DFT results

crystal; space group; system; method; result
As2Sb2S3; R-3m, no. 166; -; LDA; DOS within ~0.2 eV of EF 0.110 states/eV per atom
MgYCu2Ga2; P-3m1; on the lattice of MgYIr2Ga2; r2SCAN+rVV10; DOS within ~0.2 eV of EF 0.473 states/eV per atom
PtNi3Al4; Cmmm, no. 65; -; WC; DOS within ~0.2 eV of EF 0.381 states/eV per atom
Ta2ZnAl; Amm2; +2% biaxial strain in the (001) plane; PBEsol; "DOS within ~0.2 eV of EF 0.480 states/eV per atom; Fermi velocity averaged over the Fermi surface 3.839 10⁵ m/s; energy difference ΔE with respect to the unstrained lattice 13.10 meV/atom; half-trace of the in-plane stress tensor (compression negative) 6.414 GPa"